[HSE06] Ga2In2N3As (R3m), (11-20) face, 3.5 Å film: computed min. direct gap = 2.708 eV
[N12-SX] Mg2C3 (dimagnesium tricarbide) (C2/m), (100) face, 18.6 Å film: computed min. direct gap = 2.019 eV
[GLLB-SC] TlLiSe2 (I-42d), (110) face, 6.3 Å film: computed min. direct gap = 2.510 eV
[HISS] KGeF2Cl (P2_1/m), (010) face, 11.7 Å film: computed min. direct gap = 5.233 eV
[HSE06] BaGeAs2 (I-42d), (110) face, 15.8 Å film: computed min. direct gap = 1.517 eV
[HSE06] TlCl (thallium monochloride) (Fm-3m), (001) face, 9.5 Å film: computed min. direct gap = 3.711 eV [expt.: bulk TlCl (Pm-3m): smallest direct gap = 3.42 eV]
[HSE12s] KLiCrO4 (I-4), (100) surface, 5.5 Å film: computed min. direct gap = 4.951 eV
[optB88-vdW] SrBaNCl (R3m), (11-20) face, 11.8 Å film: computed min. direct gap = 0.915 eV
[HSE06] Sn5S6 (C2/m): computed min. direct gap = 0.985 eV
[HISS+SOC] GaCdSbSe (R3m): computed min. direct gap = 0.977 eV, hole eff. mass (directional harmonic avg.) = 0.120 m0
[HSE06+D3] PtSnS2Se2 (Cm): computed min. direct gap = 1.892 eV
[HSE06] K2CdSbH (P21/m), (010) surface, 9.6 Å film: computed min. direct gap = 1.971 eV